First-principles data

r²SCAN+rVV10 predicts that the reaction Si-CH3 + HF → Si-F + CH4 of one molecule with one Si-CH3 bond in low-k organosilicate glass (SiCOH) with a 1:3 CH3:Si ratio (Si₃₀C₁₀O₅₅H₃₀ supercell) (at the bond site of the lowest-energy saddle point identified) (remark: barely checked against measurements; the glass is a bond-switching model; probably about 0.2 eV too low, to judge by coupled cluster on molecules) has an activation barrier ΔE‡ referenced to the molecule's most stable precursor state at the bond of 1.64 eV.
transition-state theory on RPBE//r²SCAN+rVV10 predicts that the reaction NH3 → NH2* + H* (dissociative adsorption) on clean Ir(111) (surface supercell of 1.02 nm²) (remark: r2SCAN+rVV10 missed its lab check on barriers) has a log10 of the number of barrier crossings per second per free site from the gas at 1 Torr, 300 °C of -3.0, a log10 of the number of barrier crossings per second per free site from the gas at 1 Torr, 400 °C of -2.2, a log10(k/s⁻¹) from the adsorbed state at 100 °C of -3.4, a log10(k/s⁻¹) from the adsorbed state at 200 °C of -0.1, a log10(k/s⁻¹) from the adsorbed state at 300 °C of 2.2 and a log10(k/s⁻¹) from the adsorbed state at 400 °C of 3.7.
transition-state theory on r²SCAN+rVV10 gives the reaction GeH4(g) → GeH3* + H* (dissociative adsorption) at the two atoms of one dimer (bare Si and bare Si) on clean Si0.75Ge0.25(001)-2×1 (2.41 nm² cell) (remark: this method missed its lab check on barriers; one random arrangement of the alloy) a log10 of the number of barrier crossings per second per free site from the gas at 1 Torr, 400 °C of 3.0, a log10 of the number of barrier crossings per second per free site from the gas at 1 Torr, 600 °C of 3.0, a log10 of the number of barrier crossings per second per free site from the gas at 1 Torr, 800 °C of 3.1, a log10 of the number of barrier crossings per second per free site from the gas at 1 Torr, 1000 °C of 3.1, a log10(k/s⁻¹) from the adsorbed state at 400 °C of 8.9 and a log10(k/s⁻¹) from the adsorbed state at 600 °C of 9.7.
PBEsol on HSE06 geometries gives C on Si's site next to interstitial Cu in alpha-quartz SiO2 (space group P3221) (charge +2, spin 1/2, about C1 symmetry, nucleus: Cu with 3 O at 1.80 to 2.14 Å and 1 Si at 2.61 Å, part of the defect and with the most spin) (remark: transition-metal guests' couplings missed their lab check; much of the isotropic part may be the PAW potential's error; the orbital term is left out, and may be large) a ⁶³Cu isotropic hyperfine constant of 683 MHz.